DFT results

| formula | symmetry | system | functional | remark | result |
|---|---|---|---|---|---|
| (112)-oriented GaLi2MnN4 surface | I-4, No. 82 | ISPIN = 1 | r2SCAN | - | surface formation energy 1.08 J/m^2 |
| Ag2Ba2Te5W | R-3m, No. 166 | - | r2SCAN | the magnetic order is undecided | maximum local moment m_max 2.19 μ_B; magnetization 0.00 T; unsigned degree of spin polarisation at EF 0.00 %; energy change from FM to the most stable non-FM ordering -1 meV per magnetic atom |
| NiNb2O6 | P42/mnm | - | spin-polarised G0W0@HSE06 | - | onset of empty d states above EC in HSE06-based G0W0 0.00 eV |
| Mg2CoO4 | P4122 | - | r2SCAN+U | - | volume 10.0 Å³/atom |
| Au3AlO4 | P-1 | - | r2SCAN | - | crystallographic density Dx 10.95 g cm⁻³; energy relative to competing phases 69 meV per atom; cohesive energy per atom 4.19 eV atom⁻¹ |
| AlMoS5Zr | R3m, No. 160 | - | r2SCAN | the magnetic order is undecided | maximum local moment m_max 0.17 μ_B; magnetization 0.01 T; unsigned degree of spin polarisation at EF 39 %; energy change from FM to the most stable non-FM ordering 1 meV per magnetic atom |
| FeV2O4 | Fd-3m | - | r2SCAN+U+rVV10 | - | magnetization allowing for noncollinear spins 0.28 T; net moment per magnetic atom from an unconstrained noncollinear calculation 0.61 μ_B |
| Sr5GeP2 | I-4 | - | r2SCAN | - | crystallographic density Dx 3.60 g cm⁻³; energy relative to competing phases 67 meV per atom; cohesive energy per atom 3.42 eV atom⁻¹; density of states at the Fermi level 0.19 per eV per atom |
| AuBiEuO6Y | P-1, No. 2 | - | r2SCAN | - | formation enthalpy -2.17 eV atom⁻¹ |
| Ni5Pd4 | I4/mmm, No. 139 | - | r2SCAN | - | crystallographic density Dx 10.49 g cm⁻³; energy relative to competing phases 31 meV per atom; cohesive energy per atom 4.39 eV atom⁻¹; density of states at the Fermi level 1.12 per eV per atom |
| YCr2Si2 | I4/mmm | - | r2SCAN | - | formation enthalpy -0.57 eV atom⁻¹ |
| Fe2GeO5 | P-1 | - | r2SCAN+U | - | formation enthalpy -1.75 eV atom⁻¹ |